At the MACE-MPA-0+D3(BJ) (machine-learned potential) level, trigonal ordered HfS₁.₅Se₀.₅ (P3m1) shows a bulk modulus of 40 GPa.
According to PET-MAD-S 1.6+D3(BJ) (machine-learned potential), KAgTe (P4/nmm) has a bulk modulus of 29 GPa.
According to r2SCAN, half-Heusler NbFeBi (F4̄3m) has a bulk modulus of 159 GPa.
According to PET-OMAD-S (machine-learned potential), GaAlSb2 (P-4m2) has a bulk modulus of 48 GPa.
According to PET-MAD-S 1.6 (machine-learned potential), trigonal Al₃PAsSb (P3m1) has a bulk modulus of 64 GPa.
At the MACE-MPA-0 (machine-learned potential) level, monoclinic ordered LiTa₀.₅Nb₀.₅O₃ (Cm) shows a bulk modulus of 136 GPa.
At the PBE+D4 level, tetragonal ordered AlP₀.₅Sb₀.₅ (P4̄m2) shows a bulk modulus of 68 GPa.
At the PBEsol level, hexagonal WP (P6₃/mmc) shows a bulk modulus of 258 GPa.
According to EAM (force field), TiCoAl (P3m1) (remark: doubtful: it relaxed to a cell whose proportions differ from the given one's by over 8%) has a bulk modulus of 102 GPa.
At the PBEsol level, wurtzite ZnSe (P6₃mc) shows a bulk modulus of 65 GPa. When ZnSe (F-43m) is measured, the bulk modulus is 64.57 GPa.
At the PBEsol level, orthorhombic In₃As₂Sb (Imm2) shows a bulk modulus of 51 GPa.
At the MACE-MPA-0+D3(BJ) (machine-learned potential) level, rhombohedral YGa₂AlO₆ (R3) shows a bulk modulus of 171 GPa.
At the PET-OMAD-S (machine-learned potential) level, trigonal Ga₅Al₃N₃As₅ (P3m1) shows a bulk modulus of 87 GPa.
According to PBE+D3(BJ), Ag2CoGeO4 (P-3m1) has a bulk modulus of 71 GPa.
According to PBE, Ca2ZrHfO6 (P4/mmm) has a bulk modulus of 162 GPa.
At the PET-OMat-S (machine-learned potential) level, SnGe7Si2 (R3m) shows a bulk modulus of 57 GPa.
At the PET-OMAD-S (machine-learned potential) level, orthorhombic Al₃NPAs (Imm2) shows a bulk modulus of 100 GPa.
At the PBE level, hexagonal WO₃ (P6/mmm) shows a bulk modulus of 178 GPa. When WO3 (P21/c) is measured, the bulk modulus is 27 GPa.
At the MACE-MPA-0 (machine-learned potential) level, CuPt-ordered GaP₀.₅As₀.₅ (R3m) shows a bulk modulus of 75 GPa.
At the PET-OMAD-S (machine-learned potential) level, SrCl2 (Pnnm) shows a bulk modulus of 29 GPa. When SrCl2 (fluorite, Fm-3m) is measured, the bulk modulus is 36.81 GPa (single crystal, 298 K, adiabatic, Hill average from single-crystal elastic constants, Brillouin scattering).
At the SevenNet-l3i5 (machine-learned potential) level, orthorhombic FePtNi₂ (Pmmm) shows a bulk modulus of 196 GPa.
According to PBE, cubic CsPbCl₃ (Pm3̄m) has a bulk modulus of 22 GPa. In experiments on it, the bulk modulus is 20.5 GPa (cubic perovskite, single crystal, 323 K, adiabatic, Hill average from single-crystal elastic constants, ultrasonic pulse).
At the PET-MAD-S 1.6 (machine-learned potential) level, orthorhombic ordered Ga₀.₆Al₀.₄Sb₀.₄As₀.₆ (Imm2) shows a bulk modulus of 59 GPa.
At the PET-OMat-S+D3(BJ) (machine-learned potential) level, InSb3Se2Te4 (Cm) shows a bulk modulus of 34 GPa.